Calculated properties

GdFe2Si2 (gadolinium iron silicide) [I4/mmm, #139] | PBEsol+DMFT | maximum dynamically screened moment of a d shell in the paramagnetic state: 0.341 Bohr magnetons | instantaneous d-shell moment (maximum over sites): 1.713 Bohr magnetons | quasiparticle mass enhancement factor m*/mb: 1.413
Ba2IrZnN (barium iridium zinc nitride) [P4/mmm, #123] | DFT (PBEsol) | average volume per atom: 24 Å3/atom
Na1 P1 S1 [P2_1/m, #11] | optPBE-vdW | formation enthalpy: -0.7 eV per atom
intermetallic MgTiRhAl [F-43m, #216] | DFT-LDA | CBM effective mass: 1.32 m₀